First-principles data

Task: estimate the r2SCAN result for Cs₄CuAuAs₂ [C2/m].
Answer: formation energy -0.53 eV per atom

Q: What does LDA give for Y₂TaMoCSi₂ [Cm] (remark: doubtful: it includes the strain energy of another functional's geometry)?
A: The formation energy is -0.63 eV per atom.

Task: estimate the r2SCAN result for Pb₃MgSe₄ [R3̄m].
Answer: formation energy -0.84 eV per atom

Task: estimate the r²SCAN+rVV10 result for TaNb2Si6 [I212121] (I212121 order with 67% unlike pairs).
Answer: formation energy -0.54 eV per atom

Q: What does HSE06 give for Ca₂Ni₄AgSb₃ [P4̄m2]?
A: The formation energy is -0.50 eV per atom.

Task: estimate the optB88-vdW result for Zr₃VSi₄C₈ [P1] (remark: doubtful: it includes the strain energy of another functional's geometry).
Answer: formation energy -0.09 eV per atom

Task: estimate the r2SCAN result for BeCd₅Se₆ [P3m1].
Answer: formation energy -0.71 eV per atom

Q: What does LDA give for Ti3GaC [Pm-3m]?
A: The formation energy is -0.69 eV per atom.

Task: estimate the PBEsol result for Sc₄Sb₂PSe [P4/mmm].
Answer: formation energy -1.25 eV per atom

Q: What does r²SCAN+rVV10 give for Ge2ZnO2Cl2 [C2/m]?
A: The formation energy is -1.29 eV per atom.

Task: estimate the WC result for B7Bi3As2Sb2 [R3m] (remark: doubtful: it includes the strain energy of another functional's geometry).
Answer: formation energy 0.51 eV per atom

Q: What does r2SCAN give for Mg₂AgH₅ [Cmcm]?
A: The formation energy is -0.02 eV per atom.

Task: estimate the r2SCAN result for TlInF2 [Amm2].
Answer: formation energy -1.85 eV per atom

Task: estimate the rVV10 result for NbMo₂Te₆ [C2/m].
Answer: formation energy -0.20 eV per atom

Q: What does PBEsol give for Y₃PdNiCuSi₃ [P6̄]?
A: The formation energy is -0.77 eV per atom.

Task: estimate the AM05 result for PbPtN [P4₂/mmc] (remark: doubtful: it includes the strain energy of another functional's geometry).
Answer: formation energy 0.38 eV per atom

Q: What does N12 give for ZnSb2O6 [P-31m]?
A: The formation energy is -1.43 eV per atom.

Task: estimate the r²SCAN+rVV10 result for SnSeHBr [R3m].
Answer: formation energy 0.00 eV per atom

Task: estimate the HSE06 result for ZrPdAg [I4mm].
Answer: formation energy -0.55 eV per atom

Q: What does r2SCAN give for Cr₄Fe₃Ni [P4̄m2] (remark: doubtful: it includes the strain energy of another functional's geometry)?
A: The formation energy is 0.37 eV per atom.

Q: What does r2SCAN give for CaGe2 [P42/mnm]?
A: The formation energy is 0.05 eV per atom.

Task: estimate the r2SCAN result for Fr₃CsBrCl₃ [Amm2].
Answer: formation energy -2.14 eV per atom

Task: estimate the HSE06 result for LiCaBN₂ [I4̄m2].
Answer: formation energy -1.00 eV per atom

Q: What does MS0 give for AlSBr [P3m1] (remark: doubtful: it includes the strain energy of another functional's geometry)?
A: The formation energy is -1.24 eV per atom.